DFT results

A P-on-Si substitution adjacent to a B-on-Si substitution in α-quartz SiO2 (charge +1, spin 1/2, about C1 symmetry, nucleus: O with 1 B at 1.47 Å and 1 Si at 1.67 Å, with the most spin) was studied in HSE06 hybrid DFT, where its Fermi contact hyperfine coupling a_iso of ¹⁷O equals -42.8 MHz, its anisotropic part b of the ¹⁷O hyperfine interaction (A∥ = a_iso + 2b) equals -78.9 MHz, its nuclear quadrupole coupling constant of ¹⁷O equals 8.84 MHz, its EFG asymmetry (V_xx − V_yy)/V_zz equals 0.51, its net spin within the atom's Voronoi cell equals 0.480 electrons and its PAW-sphere s spin population of the atom equals 0.009 electrons.
Within HSE06 hybrid DFT, a F-on-O substitution adjacent to an Al-on-Hf substitution in monoclinic HfO2 (charge +1, spin 1/2, on the O site with 3 Hf at a mean 2.08 Å, about C1 symmetry, nucleus: O with 3 Hf at 2.12 to 2.21 Å and 1 O at 2.40 Å, with the most spin) (remark: a lower, rearranged state exists) is found to have a Fermi contact hyperfine coupling a_iso of ¹⁷O of -54.6 MHz, an anisotropic part b of the ¹⁷O hyperfine interaction (A∥ = a_iso + 2b) of -112 MHz, a nuclear quadrupole coupling constant of ¹⁷O of -11.8 MHz, an EFG asymmetry (V_xx − V_yy)/V_zz of 0.00, a net spin within the atom's Voronoi cell of 0.716 electrons and a PAW-sphere s spin population of the atom of 0.012 electrons.